Computed values

According to r²SCAN+rVV10, the etch step *GaCl + Cl2(g) → *GaCl-Cl + Cl (on 1 P), where Cl is shared with Ga (Cl2 splitting its Cl-Cl bond; once the site has reacted with 1 Cl2) on GaP(110) (clean surface) (cell area 1.25 nm²) has a length of the new Ga-Cl bond in the product of 2.34 Å.